{"compound": "rhombohedral LuSc₃O₆", "space_group": "No. 146", "method": "HSE06", "calculated band gap [eV]": 6.2}
{"compound": "Ta3Co3GaSiAs", "space_group": "C2221", "method": "DD-r2SCANH with spin-orbit coupling", "excess of the least direct gap over the band gap by DD-r2SCANH [eV]": 0.00}